Computed values

compound & space group & system & expt. & method & remark & result \\
\hline
ordered W$_{0.5}$Mo$_{0.5}$O$_3$ & P4mm, tetragonal & - & - & LDA+U & doubtful & orientationally averaged effective hole mass (harmonic average) 1.602 m0 \\
NaYbTe$_2$ & R-3m, rhombohedral & - & - & r2SCAN & 4f levels left out & orientationally averaged effective hole mass (harmonic average) 0.333 m0 \\
YScAlN3 & C2/m & - & - & r2SCAN & - & orientationally averaged effective hole mass (harmonic average) 0.424 m0 \\
AlNbO4 & P-4m2 & at 4 GPa & - & optB88-vdW & doubtful & orientationally averaged effective hole mass (harmonic average) 1.060 m0 \\
GaYO3 & R-3c & - & - & revPBE & - & orientationally averaged effective hole mass (harmonic average) 1.203 m0 \\
Sn$_4$SiGe$_3$N$_8$ & P1, triclinic & on the lattice of Zn4SiGe3N8 & - & PBE & - & orientationally averaged effective hole mass (harmonic average) 0.413 m0 \\
ordered Cd$_{0.5}$Zn$_{0.5}$Te & R3m, rhombohedral & -2% biaxial strain in the (0001) plane & - & PBE+rVV10L & - & orientationally averaged effective hole mass (harmonic average) 0.154 m0 \\
GeZnO$_2$ & Cmmm, orthorhombic & - & - & rSCAN & doubtful & orientationally averaged effective hole mass (harmonic average) 1.576 m0 \\
Li2VNbO6 & R3 & - & - & PBEsol & - & orientationally averaged effective hole mass (harmonic average) 1.936 m0 \\
In$_2$AlBZrO$_6$ & R3m, rhombohedral & - & - & PBE & - & orientationally averaged effective hole mass (harmonic average) 1.130 m0 \\
Al$_2$TaSbO$_8$ & Cm, monoclinic & - & - & PBE & doubtful & orientationally averaged effective hole mass (harmonic average) 3.362 m0 \\
8H-ZnS & P6$_3$mc, hexagonal & +2.4% biaxial strain in the (0001) plane & unstrained ZnS (phase not stated): hole mass = 0.59 m_e & PBEsol & - & orientationally averaged effective hole mass (harmonic average) 0.369 m0; strain energy per atom 9.970 meV atom⁻¹; ⟨σ$_∥$⟩ (tension positive) 3.546 GPa \\